the gas-phase dissociation ZnCl(O2CH) → ZnCl + O2CH
functional: B2GP-PLYP-D3(BJ)//ωB97X-D3(BJ)
remark: not checked against measurements
bond dissociation energy at 0 K: 4.53 eV

gas-phase dissociation AsMe2(SMe) → AsMe2 + SMe
functional: B2GP-PLYP-D3(BJ)//ωB97X-D3(BJ)
remark: not checked against measurements
bond dissociation energy at 0 K: 2.59 eV

gas-phase dissociation SiCl2(SMe2) → SiCl(SMe2) + Cl
functional: B2GP-PLYP-D3(BJ)//ωB97X-D3(BJ)
remark: not checked against measurements
bond dissociation energy at 0 K: 4.24 eV

the gas-phase dissociation NbOBr3 → NbOBr2 + Br
functional: ωB97M-V//ωB97X-D3(BJ)
remark: not checked against measurements
bond dissociation energy at 0 K: 3.62 eV

reaction RuO₂I₂(g) → RuOI₂(g) + O(g)
functional: r2SCAN-D4//ωB97X-D3(BJ)
remark: not checked against measurements; a ground state's spin is unsure
bond dissociation energy at 0 K: 4.54 eV

reaction POCl₃(g) → PCl₃(g) + O(g)
functional: B2GP-PLYP-D3(BJ)//ωB97X-D3(BJ)
remark: not checked against measurements
bond dissociation energy at 0 K: 5.20 eV

the gas-phase dissociation BCl(OtBu) → BCl + OtBu
functional: B2GP-PLYP-D3(BJ)//ωB97X-D3(BJ)
remark: not checked against measurements
bond dissociation energy at 0 K: 4.37 eV

gas-phase dissociation TaCl4(OtBu) → TaCl4 + OtBu
functional: ωB97M-V//ωB97X-D3(BJ)
remark: not checked against measurements
bond dissociation energy at 0 K: 4.21 eV